Relaxed structures from a DFT study of interstitial H at the Σ3 (111)[1-10] symmetric tilt grain boundary in diamond-cubic Si

They can include metastable forms and reference structures, such as a clean host or a free molecule. Learned potentials proposed many of the starting structures, and made any amorphous part.

A periodic cell (HSi180, charge +1), relaxed in r2SCAN:
181
Lattice="11.549 0 0 5.7745 10.0017 0 0 0 31.4711" pbc="T T T"
Si 3.842 1.116 1.177
Si 7.691 1.118 1.175
Si 11.538 1.117 1.175
Si 5.763 4.452 1.175
Si 9.603 4.458 1.166
Si 13.464 4.453 1.175
Si 7.688 7.786 1.174
Si 11.539 7.784 1.175
Si 15.389 7.785 1.176
Si 11.528 3.346 1.939
Si 1.916 0.006 1.961
Si 5.767 0.005 1.961
Si 9.614 0.005 1.963
Si 3.84 3.339 1.962
Si 7.686 3.34 1.962
Si 5.764 6.674 1.963
Si 9.612 6.677 1.962
Si 13.464 6.674 1.963
Si 5.774 0 4.315
Si 9.613 0.005 4.316
Si 7.683 3.344 4.317
Si 3.846 3.351 4.319
Si 11.501 3.362 4.286
Si 5.767 6.672 4.317
Si 9.607 6.677 4.317
Si 13.464 6.675 4.317
Si 7.682 9.997 4.318
Si 1.888 2.244 5.023
Si 5.762 2.219 5.099
Si 9.604 2.226 5.101
Si 3.84 5.569 5.104
Si 7.687 5.563 5.111
Si 11.535 5.573 5.101
Si 5.759 8.893 5.104
Si 9.621 8.903 5.098
Si 13.47 8.893 5.109
Si 1.599 2.411 7.332
Si 5.847 2.244 7.455
Si 9.602 2.24 7.459
Si 3.855 5.558 7.458
Si 7.689 5.561 7.467
Si 11.52 5.572 7.459
Si 9.637 8.82 7.453
Si 5.775 8.883 7.457
Si 13.485 8.884 7.464
H 2.902 1.69 7.86
Si 7.726 1.095 8.275
Si 11.479 1.089 8.281
Si 5.77 4.452 8.276
Si 9.61 4.454 8.27
Si 13.453 4.52 8.28
Si 7.69 7.777 8.276
Si 11.573 7.769 8.275
Si 15.405 7.774 8.267
Si 4.174 0.925 8.402
Si 7.717 1.109 10.632
Si 11.558 1.116 10.636
Si 5.786 4.444 10.629
Si 9.625 4.444 10.625
Si 13.473 4.434 10.635
Si 7.705 7.769 10.63
Si 11.558 7.765 10.633
Si 15.407 7.774 10.624
Si 3.881 1.093 10.71
Si 3.863 3.341 11.415
Si 7.707 3.331 11.417
Si 11.546 3.335 11.419
Si 5.778 6.665 11.417
Si 9.63 6.662 11.418
Si 13.487 6.66 11.417
Si 7.7 9.986 11.416
Si 11.592 9.976 11.447
Si 15.411 9.993 11.418
Si 3.854 3.329 13.772
Si 7.705 3.33 13.771
Si 11.553 3.331 13.773
Si 5.781 6.663 13.771
Si 9.63 6.663 13.771
Si 13.481 6.661 13.772
Si 7.705 9.998 13.772
Si 11.566 9.991 13.795
Si 15.408 9.998 13.772
Si 1.929 2.22 14.556
Si 5.782 2.22 14.559
Si 9.629 2.218 14.559
Si 3.857 5.552 14.559
Si 7.705 5.552 14.558
Si 11.555 5.553 14.559
Si 5.782 8.885 14.559
Si 9.63 8.885 14.559
Si 13.491 8.88 14.568
Si 1.928 2.22 16.932
Si 5.778 2.22 16.934
Si 9.627 2.22 16.934
Si 3.854 5.553 16.934
Si 7.703 5.554 16.933
Si 11.553 5.554 16.934
Si 5.779 8.887 16.934
Si 9.627 8.887 16.934
Si 13.481 8.885 16.94
Si 3.853 3.331 17.719
Si 7.703 3.332 17.719
Si 11.552 3.331 17.719
Si 5.778 6.665 17.719
Si 9.627 6.665 17.719
Si 13.478 6.663 17.722
Si 7.703 10 17.719
Si 11.553 9.999 17.718
Si 15.404 10 17.722
Si 1.926 -0.001 20.074
Si 9.626 -0.001 20.076
Si 3.85 3.333 20.074
Si 7.7 3.333 20.074
Si 11.55 3.333 20.073
Si 5.776 6.667 20.074
Si 9.625 6.667 20.074
Si 13.475 6.666 20.076
Si 11.55 10.001 20.073
Si 3.85 1.111 20.855
Si 7.7 1.111 20.855
Si 11.55 1.111 20.856
Si 5.775 4.444 20.855
Si 9.625 4.444 20.855
Si 13.474 4.444 20.856
Si 7.7 7.779 20.855
Si 11.55 7.778 20.855
Si 15.399 7.778 20.856
Si 3.848 1.113 23.211
Si 7.697 1.112 23.211
Si 11.547 1.113 23.212
Si 5.772 4.446 23.211
Si 9.622 4.446 23.211
Si 13.472 4.446 23.212
Si 7.697 7.78 23.211
Si 11.547 7.78 23.211
Si 15.397 7.78 23.212
Si 1.922 2.224 23.994
Si 5.772 2.224 23.993
Si 9.622 2.224 23.994
Si 3.847 5.558 23.994
Si 7.697 5.558 23.993
Si 11.546 5.558 23.994
Si 5.772 8.892 23.994
Si 9.622 8.892 23.993
Si 13.471 8.892 23.994
Si 5.769 2.225 26.349
Si 9.619 2.226 26.35
Si 7.694 5.56 26.349
Si 11.544 5.56 26.35
Si 9.619 8.895 26.349
Si 13.469 8.894 26.35
Si 1.92 2.226 26.35
Si 3.845 5.559 26.35
Si 5.77 8.894 26.35
Si 1.92 0.004 27.131
Si 5.769 0.003 27.132
Si 9.619 0.003 27.131
Si 3.844 3.337 27.131
Si 7.693 3.337 27.13
Si 11.543 3.337 27.132
Si 5.769 6.671 27.131
Si 9.618 6.672 27.129
Si 13.468 6.671 27.131
Si 1.918 0.005 29.486
Si 5.767 0.005 29.486
Si 9.617 0.004 29.486
Si 3.842 3.338 29.486
Si 7.689 3.338 29.483
Si 11.54 3.339 29.487
Si 5.767 6.673 29.486
Si 9.616 6.675 29.483
Si 13.466 6.673 29.486
Si 3.842 1.116 30.273
Si 7.692 1.116 30.271
Si 11.541 1.116 30.271
Si 5.766 4.45 30.271
Si 9.612 4.453 30.265
Si 13.466 4.45 30.271
Si 7.691 7.785 30.27
Si 11.541 7.784 30.271
Si 15.391 7.784 30.272

A periodic cell (HSi180, charge +1), relaxed in r2SCAN:
181
Lattice="11.549 0 0 5.7745 10.0017 0 0 0 31.4711" pbc="T T T"
Si 3.849 1.106 1.178
Si 7.698 1.102 1.176
Si 11.548 1.102 1.175
Si 5.774 4.439 1.176
Si 9.623 4.425 1.167
Si 13.472 4.439 1.176
Si 7.697 7.771 1.176
Si 11.549 7.771 1.176
Si 15.397 7.772 1.177
Si 9.623 6.647 1.94
Si 3.849 3.329 1.962
Si 7.696 3.323 1.963
Si 11.55 3.323 1.963
Si 5.773 6.66 1.964
Si 13.473 6.66 1.964
Si 7.699 9.995 1.963
Si 11.547 9.995 1.963
Si 15.398 9.994 1.964
Si 3.849 3.337 4.316
Si 7.698 3.318 4.318
Si 11.547 3.318 4.318
Si 9.623 6.617 4.287
Si 5.772 6.659 4.317
Si 13.474 6.659 4.317
Si 7.685 9.993 4.319
Si 11.56 9.993 4.32
Si 15.397 9.996 4.318
Si 9.623 8.853 5.025
Si 1.933 2.217 5.099
Si 5.764 2.217 5.1
Si 9.623 2.212 5.111
Si 7.691 5.54 5.102
Si 11.555 5.54 5.102
Si 3.849 5.555 5.11
Si 5.768 8.88 5.105
Si 13.478 8.88 5.105
Si 9.624 8.516 7.334
Si 9.622 2.214 7.468
Si 1.869 2.272 7.454
Si 5.828 2.276 7.455
Si 7.701 5.529 7.459
Si 11.547 5.526 7.46
Si 3.849 5.572 7.465
Si 5.768 8.897 7.458
Si 13.477 8.897 7.458
H 3.865 0 7.872
Si 7.702 1.107 8.277
Si 11.542 1.107 8.277
Si 9.623 4.431 8.27
Si 5.772 4.477 8.276
Si 13.476 4.474 8.276
Si 7.644 7.731 8.281
Si 11.603 7.727 8.28
Si 15.397 7.79 8.268
Si 3.849 1.488 8.402
Si 7.704 1.125 10.63
Si 11.542 1.125 10.63
Si 9.623 4.449 10.626
Si 5.781 4.464 10.633
Si 13.465 4.464 10.634
Si 7.708 7.787 10.636
Si 11.538 7.787 10.636
Si 15.397 7.792 10.624
Si 3.849 1.152 10.711
Si 1.911 0.012 11.417
Si 5.786 0.011 11.416
Si 9.623 0.008 11.418
Si 7.7 3.345 11.418
Si 11.547 3.345 11.418
Si 3.849 3.388 11.448
Si 5.773 6.686 11.418
Si 9.623 6.668 11.419
Si 13.473 6.686 11.418
Si 1.924 0.01 13.773
Si 5.773 0.01 13.773
Si 9.623 0.011 13.772
Si 7.699 3.344 13.772
Si 11.547 3.344 13.772
Si 3.849 3.357 13.796
Si 5.775 6.682 13.773
Si 9.623 6.676 13.774
Si 13.471 6.681 13.773
Si 1.922 2.234 14.56
Si 5.775 2.234 14.56
Si 9.623 2.233 14.559
Si 3.849 5.58 14.568
Si 7.697 5.566 14.559
Si 11.549 5.566 14.56
Si 5.773 8.903 14.56
Si 9.623 8.899 14.557
Si 13.473 8.903 14.56
Si 1.924 2.231 16.935
Si 5.774 2.231 16.935
Si 9.623 2.231 16.934
Si 3.849 5.57 16.941
Si 7.698 5.565 16.935
Si 11.548 5.565 16.935
Si 5.774 8.9 16.935
Si 9.623 8.899 16.933
Si 13.473 8.9 16.935
Si 1.925 0.008 17.72
Si 5.773 0.008 17.72
Si 9.623 0.009 17.72
Si 3.849 3.344 17.719
Si 7.699 3.342 17.72
Si 11.548 3.342 17.72
Si 5.775 6.678 17.723
Si 9.623 6.676 17.719
Si 13.471 6.678 17.723
Si 1.925 0.006 20.075
Si 5.773 0.006 20.075
Si 9.623 0.006 20.075
Si 3.849 3.34 20.074
Si 7.698 3.34 20.075
Si 11.548 3.34 20.075
Si 5.774 6.675 20.076
Si 9.623 6.674 20.074
Si 13.472 6.675 20.076
Si 3.849 1.117 20.856
Si 7.698 1.117 20.856
Si 11.548 1.117 20.856
Si 5.774 4.451 20.856
Si 9.623 4.451 20.856
Si 13.473 4.451 20.856
Si 7.699 7.785 20.857
Si 11.547 7.785 20.857
Si 15.398 7.785 20.857
Si 3.849 1.114 23.212
Si 7.698 1.114 23.212
Si 11.548 1.114 23.212
Si 5.774 4.448 23.212
Si 9.623 4.448 23.212
Si 13.473 4.448 23.212
Si 7.699 7.782 23.213
Si 11.548 7.782 23.213
Si 15.398 7.782 23.213
Si 1.924 2.225 23.994
Si 5.773 2.225 23.994
Si 9.623 2.225 23.994
Si 3.849 5.559 23.994
Si 7.698 5.559 23.994
Si 11.548 5.559 23.994
Si 5.774 8.893 23.995
Si 9.623 8.893 23.995
Si 13.473 8.893 23.995
Si 1.925 2.221 26.35
Si 5.773 2.221 26.35
Si 9.623 2.221 26.35
Si 3.849 5.556 26.351
Si 7.698 5.555 26.351
Si 11.548 5.555 26.351
Si 5.774 8.889 26.351
Si 9.623 8.889 26.351
Si 13.473 8.889 26.351
Si 3.849 3.333 27.132
Si 7.698 3.332 27.13
Si 11.549 3.332 27.13
Si 5.774 6.667 27.132
Si 9.623 6.666 27.133
Si 13.473 6.667 27.132
Si 7.699 10.001 27.132
Si 11.548 10.001 27.132
Si 15.398 10 27.132
Si 3.849 3.33 29.487
Si 7.697 3.328 29.484
Si 11.55 3.328 29.484
Si 5.773 6.663 29.486
Si 9.623 6.662 29.488
Si 13.473 6.663 29.486
Si 7.699 9.997 29.486
Si 11.547 9.997 29.487
Si 15.398 9.997 29.487
Si 3.849 1.107 30.273
Si 7.698 1.106 30.272
Si 11.549 1.105 30.272
Si 5.774 4.441 30.272
Si 9.623 4.436 30.266
Si 13.473 4.441 30.272
Si 7.698 7.775 30.271
Si 11.549 7.775 30.272
Si 15.398 7.774 30.273

A periodic cell (HSi180, charge +1), relaxed in r2SCAN:
181
Lattice="11.549 0 0 5.7745 10.0017 0 0 0 31.4711" pbc="T T T"
Si 3.854 1.115 1.178
Si 7.707 1.115 1.176
Si 11.554 1.117 1.176
Si 5.781 4.452 1.175
Si 9.641 4.457 1.167
Si 13.481 4.451 1.175
Si 7.705 7.783 1.176
Si 11.557 7.785 1.176
Si 15.405 7.784 1.177
Si 7.717 3.345 1.94
Si 1.929 0.004 1.962
Si 5.78 0.005 1.963
Si 9.631 0.004 1.964
Si 3.856 3.338 1.962
Si 11.559 3.339 1.963
Si 5.78 6.673 1.963
Si 9.632 6.676 1.963
Si 13.48 6.673 1.964
Si 1.922 0 4.316
Si 9.632 0.004 4.317
Si 11.562 3.343 4.317
Si 3.85 3.35 4.319
Si 7.743 3.36 4.287
Si 5.781 6.674 4.317
Si 9.637 6.677 4.317
Si 13.478 6.672 4.318
Si 11.562 9.996 4.319
Si 5.807 2.243 5.025
Si 1.934 2.218 5.099
Si 9.641 2.225 5.102
Si 3.856 5.568 5.105
Si 7.709 5.572 5.102
Si 11.557 5.563 5.111
Si 5.775 8.892 5.11
Si 9.624 8.902 5.099
Si 13.485 8.892 5.105
Si 6.098 2.41 7.334
Si 1.853 2.245 7.454
Si 9.648 2.239 7.46
Si 3.841 5.559 7.458
Si 7.724 5.569 7.459
Si 11.556 5.562 7.468
Si 9.605 8.817 7.455
Si 5.76 8.883 7.465
Si 13.47 8.884 7.458
H 4.816 1.66 7.872
Si 7.77 1.09 8.281
Si 11.524 1.095 8.276
Si 5.789 4.518 8.281
Si 9.635 4.453 8.27
Si 13.474 4.453 8.277
Si 7.671 7.765 8.276
Si 11.554 7.778 8.277
Si 15.388 7.775 8.268
Si 3.523 0.924 8.402
Si 7.687 1.116 10.636
Si 11.528 1.109 10.633
Si 5.771 4.433 10.636
Si 9.62 4.444 10.626
Si 13.459 4.444 10.63
Si 7.686 7.763 10.633
Si 11.539 7.768 10.63
Si 15.387 7.773 10.624
Si 3.813 1.091 10.711
Si 3.833 3.34 11.416
Si 7.699 3.334 11.419
Si 11.538 3.33 11.418
Si 5.758 6.659 11.418
Si 9.615 6.662 11.418
Si 13.466 6.664 11.418
Si 7.652 9.975 11.448
Si 11.545 9.986 11.416
Si 15.382 9.993 11.418
Si 3.84 3.329 13.773
Si 7.691 3.33 13.773
Si 11.539 3.329 13.772
Si 5.763 6.66 13.773
Si 9.614 6.662 13.772
Si 13.463 6.662 13.772
Si 7.678 9.99 13.796
Si 11.539 9.998 13.773
Si 15.385 9.997 13.773
Si 1.913 2.218 14.56
Si 5.766 2.219 14.557
Si 9.615 2.217 14.559
Si 3.838 5.551 14.56
Si 7.69 5.552 14.559
Si 11.539 5.552 14.559
Si 5.754 8.879 14.568
Si 9.614 8.884 14.56
Si 13.462 8.884 14.56
Si 1.917 2.219 16.935
Si 5.767 2.219 16.933
Si 9.616 2.218 16.935
Si 3.841 5.551 16.935
Si 7.691 5.553 16.935
Si 11.541 5.552 16.934
Si 5.762 8.884 16.941
Si 9.616 8.886 16.935
Si 13.464 8.886 16.935
Si 3.842 3.329 17.72
Si 7.691 3.33 17.719
Si 11.541 3.33 17.72
Si 5.766 6.661 17.723
Si 9.616 6.664 17.72
Si 13.465 6.664 17.72
Si 7.69 9.997 17.719
Si 11.541 9.998 17.72
Si 15.388 9.998 17.722
Si 3.845 3.331 20.075
Si 7.694 3.331 20.074
Si 11.543 3.331 20.075
Si 5.769 6.664 20.076
Si 9.619 6.665 20.075
Si 13.468 6.665 20.075
Si 7.694 9.999 20.074
Si 11.543 9.999 20.075
Si 15.392 9.999 20.076
Si 3.844 1.109 20.856
Si 7.693 1.109 20.857
Si 11.543 1.109 20.856
Si 5.769 4.442 20.857
Si 9.619 4.443 20.856
Si 13.469 4.443 20.856
Si 7.694 7.777 20.856
Si 11.544 7.777 20.856
Si 15.393 7.777 20.857
Si 3.847 1.111 23.212
Si 7.697 1.111 23.213
Si 11.547 1.111 23.212
Si 5.772 4.444 23.213
Si 9.622 4.445 23.212
Si 13.472 4.444 23.212
Si 7.697 7.779 23.212
Si 11.547 7.779 23.212
Si 15.396 7.778 23.213
Si 1.923 2.222 23.994
Si 5.772 2.222 23.995
Si 9.622 2.222 23.994
Si 3.848 5.556 23.994
Si 7.697 5.556 23.994
Si 11.547 5.556 23.994
Si 5.772 8.89 23.994
Si 9.622 8.89 23.994
Si 13.472 8.89 23.994
Si 1.926 2.224 26.349
Si 11.55 5.558 26.35
Si 9.625 8.893 26.349
Si 5.776 2.224 26.351
Si 9.625 2.224 26.351
Si 3.851 5.558 26.351
Si 7.7 5.558 26.351
Si 5.775 8.892 26.351
Si 13.474 8.892 26.351
Si 1.926 0.002 27.132
Si 5.775 0.002 27.132
Si 9.625 0.002 27.132
Si 3.851 3.335 27.132
Si 7.701 3.336 27.133
Si 11.551 3.335 27.13
Si 5.776 6.67 27.132
Si 9.626 6.671 27.13
Si 13.475 6.67 27.132
Si 1.928 0.003 29.487
Si 5.778 0.004 29.486
Si 9.628 0.003 29.486
Si 3.854 3.337 29.486
Si 7.704 3.338 29.487
Si 11.555 3.337 29.484
Si 5.778 6.671 29.486
Si 9.629 6.674 29.484
Si 13.478 6.671 29.486
Si 3.853 1.115 30.273
Si 7.703 1.114 30.271
Si 11.553 1.115 30.272
Si 5.778 4.449 30.271
Si 13.479 4.449 30.271
Si 9.632 4.451 30.265
Si 7.703 7.782 30.272
Si 11.554 7.784 30.272
Si 15.403 7.783 30.273

A periodic cell (HSi180, charge +1), relaxed in r2SCAN:
181
Lattice="11.549 0 0 5.7745 10.0017 0 0 0 31.4711" pbc="T T T"
Si 3.858 1.121 1.192
Si 7.707 1.12 1.19
Si 11.557 1.121 1.192
Si 5.782 4.455 1.192
Si 9.632 4.455 1.192
Si 13.482 4.455 1.192
Si 7.707 7.789 1.193
Si 11.557 7.789 1.192
Si 15.406 7.789 1.192
Si 1.933 0.01 1.978
Si 5.783 0.009 1.977
Si 9.632 0.01 1.977
Si 3.858 3.344 1.978
Si 7.707 3.342 1.975
Si 11.557 3.344 1.978
Si 5.782 6.677 1.977
Si 9.632 6.677 1.977
Si 13.482 6.677 1.978
Si 1.933 0.007 4.332
Si 5.783 0.006 4.33
Si 9.632 0.006 4.331
Si 3.858 3.341 4.332
Si 7.707 3.337 4.329
Si 11.557 3.341 4.332
Si 5.782 6.674 4.332
Si 9.632 6.674 4.331
Si 13.482 6.675 4.332
Si 1.933 2.229 5.114
Si 5.782 2.228 5.112
Si 9.633 2.228 5.112
Si 3.858 5.563 5.114
Si 7.707 5.559 5.107
Si 11.557 5.563 5.114
Si 5.782 8.897 5.113
Si 9.633 8.897 5.112
Si 13.482 8.897 5.114
Si 1.933 2.229 7.471
Si 5.783 2.225 7.468
Si 9.632 2.225 7.469
Si 7.707 5.55 7.461
Si 3.859 5.561 7.47
Si 11.556 5.562 7.47
Si 5.781 8.894 7.469
Si 9.634 8.893 7.469
Si 13.482 8.895 7.47
Si 7.707 7.772 8.232
Si 3.857 1.115 8.252
Si 7.708 1.115 8.253
Si 11.558 1.117 8.253
Si 5.782 4.446 8.251
Si 9.633 4.447 8.252
Si 13.482 4.452 8.252
Si 11.558 7.783 8.254
Si 15.406 7.783 8.254
Si 3.872 1.114 10.61
Si 7.708 1.118 10.61
Si 11.543 1.116 10.612
Si 5.785 4.44 10.608
Si 9.63 4.442 10.609
Si 13.482 4.459 10.608
Si 7.707 7.744 10.584
Si 11.558 7.782 10.611
Si 15.405 7.782 10.611
Si 7.707 9.982 11.322
Si 5.789 0.001 11.397
Si 9.627 0.001 11.398
Si 3.85 3.34 11.387
Si 7.708 3.334 11.406
Si 11.565 3.342 11.391
Si 5.775 6.661 11.394
Si 9.639 6.664 11.395
Si 13.482 6.677 11.403
Si 7.706 9.628 13.628
Si 5.791 0.017 13.749
Si 9.63 0.016 13.749
Si 3.911 3.38 13.74
Si 11.503 3.398 13.744
Si 5.779 6.634 13.749
Si 9.628 6.65 13.75
Si 7.71 3.333 13.762
Si 13.481 6.69 13.757
H 1.853 1.095 14.224
Si 5.789 2.227 14.575
Si 9.633 2.227 14.575
Si 3.85 5.581 14.569
Si 7.707 5.551 14.566
Si 11.556 5.597 14.57
Si 5.723 8.834 14.569
Si 9.69 8.852 14.573
Si 13.485 8.909 14.561
Si 1.932 2.6 14.689
Si 5.782 2.242 16.949
Si 9.633 2.242 16.948
Si 3.862 5.59 16.946
Si 7.707 5.572 16.941
Si 11.551 5.592 16.947
Si 5.784 8.909 16.942
Si 9.631 8.911 16.945
Si 13.482 8.912 16.936
Si 1.933 2.296 17.023
Si 1.932 0.032 17.708
Si 5.785 0.02 17.731
Si 9.631 0.019 17.73
Si 7.707 3.353 17.736
Si 5.79 6.69 17.736
Si 9.623 6.691 17.737
Si 13.482 6.694 17.733
Si 3.883 3.379 17.762
Si 11.531 3.38 17.761
Si 1.932 0.034 20.074
Si 5.782 0.021 20.087
Si 9.633 0.02 20.086
Si 3.865 3.365 20.11
Si 7.707 3.355 20.091
Si 11.549 3.366 20.11
Si 5.784 6.692 20.091
Si 9.63 6.693 20.091
Si 13.482 6.693 20.089
Si 3.859 1.135 20.869
Si 7.707 1.131 20.869
Si 11.555 1.136 20.869
Si 5.791 4.473 20.883
Si 9.623 4.473 20.883
Si 13.482 4.473 20.878
Si 7.706 7.811 20.865
Si 11.556 7.801 20.872
Si 15.407 7.801 20.872
Si 3.857 1.132 23.227
Si 7.707 1.13 23.226
Si 11.557 1.132 23.227
Si 5.786 4.469 23.236
Si 9.629 4.469 23.236
Si 13.482 4.468 23.233
Si 7.707 7.806 23.224
Si 11.556 7.8 23.229
Si 15.407 7.8 23.229
Si 1.933 2.243 24.01
Si 5.783 2.243 24.009
Si 9.631 2.243 24.009
Si 3.858 5.578 24.014
Si 7.707 5.584 24.015
Si 11.556 5.578 24.014
Si 5.782 8.912 24.011
Si 9.632 8.912 24.011
Si 13.482 8.91 24.011
Si 1.933 2.24 26.366
Si 5.782 2.24 26.366
Si 9.632 2.24 26.366
Si 3.858 5.575 26.369
Si 7.707 5.578 26.37
Si 11.557 5.575 26.369
Si 5.782 8.909 26.367
Si 9.632 8.909 26.367
Si 13.482 8.908 26.367
Si 1.933 0.018 27.149
Si 5.782 0.017 27.148
Si 9.632 0.017 27.148
Si 3.858 3.351 27.148
Si 7.707 3.352 27.146
Si 11.557 3.351 27.148
Si 13.482 6.685 27.15
Si 5.782 6.686 27.151
Si 9.632 6.686 27.151
Si 1.933 0.014 29.503
Si 5.782 0.014 29.502
Si 9.632 0.014 29.503
Si 3.858 3.348 29.502
Si 7.707 3.348 29.501
Si 11.557 3.348 29.502
Si 5.782 6.683 29.504
Si 9.632 6.683 29.504
Si 13.482 6.682 29.504
Si 3.858 1.125 30.288
Si 7.707 1.125 30.286
Si 11.557 1.125 30.288
Si 5.782 4.459 30.288
Si 9.632 4.459 30.288
Si 13.482 4.459 30.288
Si 7.707 7.793 30.289
Si 11.557 7.793 30.289
Si 15.406 7.793 30.289

A periodic cell (HSi180, charge +1), relaxed in r2SCAN:
181
Lattice="11.549 0 0 5.7745 10.0017 0 0 0 31.4711" pbc="T T T"
Si 3.842 1.108 1.188
Si 7.692 1.108 1.189
Si 11.541 1.108 1.188
Si 5.767 4.442 1.189
Si 9.616 4.442 1.19
Si 13.465 4.442 1.188
Si 7.692 7.776 1.188
Si 11.541 7.775 1.188
Si 15.391 7.776 1.189
Si 3.838 3.33 1.978
Si 7.687 3.329 1.981
Si 11.538 3.33 1.98
Si 5.764 6.664 1.98
Si 9.613 6.663 1.98
Si 13.463 6.664 1.979
Si 7.689 9.998 1.978
Si 11.538 9.997 1.978
Si 15.388 9.998 1.98
Si 3.835 3.329 4.33
Si 7.683 3.326 4.336
Si 11.535 3.327 4.334
Si 5.762 6.661 4.333
Si 9.611 6.66 4.334
Si 13.461 6.661 4.333
Si 7.687 9.995 4.332
Si 11.536 9.993 4.33
Si 15.386 9.995 4.333
Si 1.91 2.216 5.115
Si 5.754 2.212 5.116
Si 9.608 2.215 5.119
Si 7.684 5.548 5.119
Si 11.534 5.549 5.118
Si 3.835 5.55 5.117
Si 5.761 8.884 5.118
Si 9.61 8.883 5.115
Si 13.46 8.883 5.117
Si 1.904 2.215 7.471
Si 5.744 2.206 7.473
Si 9.601 2.213 7.475
Si 3.83 5.548 7.473
Si 7.678 5.544 7.476
Si 11.53 5.547 7.475
Si 5.757 8.882 7.474
Si 9.606 8.878 7.471
Si 13.456 8.88 7.474
Si 3.816 1.093 8.266
Si 7.67 1.102 8.254
Si 11.529 1.103 8.254
Si 5.75 4.427 8.254
Si 9.604 4.435 8.26
Si 13.454 4.436 8.259
Si 7.681 7.768 8.255
Si 11.53 7.769 8.259
Si 15.381 7.771 8.26
Si 3.809 1.091 10.63
Si 7.661 1.104 10.607
Si 11.522 1.109 10.608
Si 5.747 4.419 10.607
Si 9.602 4.435 10.616
Si 13.451 4.437 10.615
Si 7.681 7.762 10.609
Si 11.528 7.768 10.615
Si 15.379 7.77 10.616
Si 9.593 0.002 11.377
Si 3.816 3.312 11.405
Si 7.674 3.322 11.4
Si 11.527 3.327 11.404
Si 5.759 6.643 11.378
Si 9.604 6.657 11.404
Si 13.454 6.659 11.401
Si 7.641 9.972 11.425
Si 11.511 9.988 11.405
Si 9.553 0.055 13.717
Si 5.785 6.583 13.718
Si 3.815 3.293 13.758
Si 7.677 3.324 13.753
Si 11.537 3.346 13.758
Si 9.624 6.657 13.758
Si 13.485 6.677 13.753
Si 7.63 9.969 13.786
Si 11.493 9.996 13.757
Si 3.841 5.521 14.533
Si 13.434 8.906 14.532
Si 1.876 2.188 14.565
Si 5.748 2.21 14.553
Si 9.61 2.245 14.554
Si 7.708 5.535 14.554
Si 11.559 5.567 14.552
Si 9.563 8.871 14.566
Si 5.509 8.738 14.66
H 15.846 8.04 15.405
Si 5.784 2.231 16.926
Si 9.632 2.235 16.926
Si 1.944 2.251 16.936
Si 3.874 5.591 16.908
Si 7.711 5.562 16.926
Si 11.562 5.567 16.925
Si 9.658 8.897 16.936
Si 13.516 8.897 16.907
Si 5.844 8.932 17.011
Si 1.993 0.041 17.749
Si 5.814 0.009 17.711
Si 9.656 0.018 17.724
Si 7.71 3.343 17.717
Si 11.559 3.347 17.718
Si 3.874 3.366 17.711
Si 5.803 6.689 17.726
Si 9.638 6.674 17.719
Si 13.491 6.68 17.707
Si 1.95 0.017 20.099
Si 5.793 0.008 20.068
Si 9.638 0.014 20.078
Si 3.864 3.349 20.068
Si 7.71 3.342 20.072
Si 11.56 3.346 20.073
Si 5.792 6.676 20.079
Si 9.638 6.676 20.073
Si 13.489 6.679 20.063
Si 3.876 1.128 20.865
Si 7.713 1.123 20.861
Si 11.565 1.125 20.861
Si 5.789 4.454 20.861
Si 9.636 4.454 20.858
Si 13.488 4.458 20.854
Si 7.717 7.789 20.861
Si 11.565 7.788 20.854
Si 15.414 7.79 20.854
Si 3.866 1.123 23.22
Si 7.709 1.12 23.217
Si 11.56 1.121 23.216
Si 5.784 4.453 23.217
Si 9.633 4.453 23.214
Si 13.484 4.454 23.211
Si 7.711 7.787 23.217
Si 11.56 7.787 23.211
Si 15.408 7.787 23.211
Si 1.938 2.233 23.999
Si 5.789 2.233 24.007
Si 9.636 2.231 24.001
Si 3.86 5.566 23.999
Si 7.711 5.565 24.001
Si 11.56 5.565 23.998
Si 5.785 8.899 23.998
Si 9.638 8.9 24
Si 13.485 8.898 23.999
Si 1.93 2.229 26.355
Si 5.78 2.228 26.361
Si 9.629 2.228 26.356
Si 3.854 5.562 26.355
Si 7.704 5.562 26.356
Si 11.554 5.562 26.354
Si 5.779 8.896 26.354
Si 9.63 8.896 26.355
Si 13.479 8.895 26.355
Si 1.932 0.006 27.14
Si 5.782 0.006 27.143
Si 9.631 0.006 27.141
Si 3.857 3.341 27.143
Si 7.708 3.341 27.144
Si 11.556 3.34 27.141
Si 5.781 6.674 27.141
Si 9.631 6.674 27.141
Si 13.48 6.674 27.141
Si 1.921 0.001 29.494
Si 5.771 0.001 29.496
Si 9.62 0.001 29.495
Si 3.846 3.335 29.496
Si 7.696 3.335 29.497
Si 11.545 3.335 29.495
Si 5.771 6.669 29.495
Si 9.62 6.668 29.495
Si 13.47 6.669 29.494
Si 3.849 1.113 30.286
Si 7.699 1.113 30.287
Si 11.549 1.113 30.286
Si 5.774 4.448 30.287
Si 9.624 4.447 30.288
Si 13.473 4.447 30.286
Si 7.699 7.781 30.286
Si 11.548 7.78 30.286
Si 15.398 7.781 30.286
